DFT results

MoGeO₂ (R3̄m) (uniaxial ε_[112̄0] = -3%, ε⊥ = 0) was studied in hybrid DFT (HSE06) (remark: doubtful), where its electronic density of states near the Fermi level (within about 0.2 eV) equals 0.272 states/eV per atom and its energy difference ΔE with respect to the unstrained lattice equals 11.61 meV per atom. ZrPSe (Immm) was studied in optPBE-vdW, where its electronic density of states near the Fermi level (within about 0.2 eV) equals 0.184 states/eV per atom. Within hybrid DFT (HSE06), AgW₄ (I4/m) (remark: doubtful: the average over energy may be far from the value at the Fermi level itself, and can even change the other way) is found to have an electronic density of states near the Fermi level (within about 0.2 eV) of 0.554 states/eV per atom. Within DFT-LDA, Zn4Si (I4/m) (on the lattice of Al4Si) is found to have an electronic density of states near the Fermi level (within about 0.2 eV) of 0.309 states/eV per atom. η-Hf3N2 (R-3m) was studied in r2SCAN+SOC, where its electronic density of states near the Fermi level (within about 0.2 eV) equals 0.253 states/eV per atom. AlIrPt₂Co₂ (P4mm) was studied in DFT (PBEsol), where its electronic density of states near the Fermi level (within about 0.2 eV) equals 1.090 states/eV per atom, its spin polarisation of the electronic states near the Fermi level equals -41.50 %, its Hill shear modulus equals 103.6 GPa, its VRH Young's modulus equals 271.9 GPa, its C11 equals 422.1 GPa and its C12 equals 113.7 GPa. Al₃Zr (zirconium trialuminide) (P4/mmm) (with the lattice vectors of Mg₃Zr) was studied in r2SCAN-L, where its electronic density of states near the Fermi level (within about 0.2 eV) equals 0.798 states/eV per atom and its mean carrier speed at the Fermi energy equals 4.169 10⁵ m/s. Within DFT (r2SCAN), RhRuMnHf (F4̄3m) is found to have an electronic density of states near the Fermi level (within about 0.2 eV) of 0.621 states/eV per atom, a mean carrier speed at the Fermi energy of 2.918 10⁵ m/s, a spin polarisation of the electronic states near the Fermi level of 67.72 % and a highest spin moment of any atom of 3.965 μB. Within DFT-LDA, PtCo3 (Pm-3m) is found to have an electronic density of states near the Fermi level (within about 0.2 eV) of 1.272 states/eV per atom, a mean carrier speed at the Fermi energy of 3.269 10⁵ m/s, a spin polarisation of the electronic states near the Fermi level of -50.06 %, a Hill shear modulus of 127.0 GPa, a VRH Young's modulus of 327.7 GPa and a C11 of 357.9 GPa. Within r2SCAN+rVV10, Ni₅PTe₂ (I4/mmm) is found to have an electronic density of states near the Fermi level (within about 0.2 eV) of 0.577 states/eV per atom. Within AM05, Cu6In2N (Fm-3m) (remark: doubtful) is found to have an electronic density of states near the Fermi level (within about 0.2 eV) of 0.476 states/eV per atom. CsCl-type cobalt monosilicide (Pm3̄m) (ε_biax = -1.5% in the (001) plane) was studied in hybrid DFT (HSE06), where its electronic density of states near the Fermi level (within about 0.2 eV) equals 0.095 states/eV per atom, its spin polarisation of the electronic states near the Fermi level equals 49.34 %, its highest spin moment of any atom equals 1.075 μB, its energy difference ΔE with respect to the unstrained lattice equals 4.254 meV per atom and its average in-plane stress (tensile positive) equals -4.894 GPa. Within DFT (r2SCAN), Sc4CSeS2 (P2/m) is found to have an electronic density of states near the Fermi level (within about 0.2 eV) of 0.322 states/eV per atom. Within WC, Ti₃NbSb₂P₂ (P3m1) (under uniaxial strain of -1.5% in the [0001] direction) is found to have an electronic density of states near the Fermi level (within about 0.2 eV) of 0.420 states/eV per atom. Hf2ZrRh (P4/mmm) was studied in vdW-DF3-opt2, where its electronic density of states near the Fermi level (within about 0.2 eV) equals 0.907 states/eV per atom and its mean carrier speed at the Fermi energy equals 3.588 10⁵ m/s. Zr6InZn (Pm-3) was studied in rev-vdW-DF2, where its electronic density of states near the Fermi level (within about 0.2 eV) equals 0.664 states/eV per atom. AlCuMg (Imma) (at 15 gigapascals) was studied in vdW-DF2, where its electronic density of states near the Fermi level (within about 0.2 eV) equals 0.214 states/eV per atom. Within MS1, Sc3Te2Se (P-3m1) is found to have an electronic density of states near the Fermi level (within about 0.2 eV) of 0.750 states/eV per atom. Within mBEEF, Eu2Cu2SiGe (P-6m2) is found to have an electronic density of states near the Fermi level (within about 0.2 eV) of 1.696 states/eV per atom, a spin polarisation of the electronic states near the Fermi level of 74.57 % and a highest spin moment of any atom of 6.595 μB. Within DFT (r2SCAN), ZnPd₂Sr (R3̄m) is found to have an electronic density of states near the Fermi level (within about 0.2 eV) of 0.330 states/eV per atom, a mean carrier speed at the Fermi energy of 7.341 10⁵ m/s, a free-carrier plasma energy averaged over all directions of 5.180 eV, an in-plane Drude plasma frequency of 5.729 eV, a free-carrier plasma energy in the c direction of 3.853 eV and a direction-averaged ρλ of 16.79 10⁻¹⁶ Ω m². Within DFT-LDA, Sn₃Si₂ (Imm2) (under uniaxial strain of -1% in the [010] direction) is found to have an electronic density of states near the Fermi level (within about 0.2 eV) of 0.077 states/eV per atom. Within MS2, NbTiGeC (P6̄m2) is found to have an electronic density of states near the Fermi level (within about 0.2 eV) of 0.559 states/eV per atom. AuAgLa₂ (Amm2) was studied in revTPSS, where its electronic density of states near the Fermi level (within about 0.2 eV) equals 0.896 states/eV per atom and its mean carrier speed at the Fermi energy equals 3.131 10⁵ m/s. Within DFT (r2SCAN), Ag2ZnPbTe4 (I-4) is found to have an electronic density of states near the Fermi level (within about 0.2 eV) of 0.139 states/eV per atom.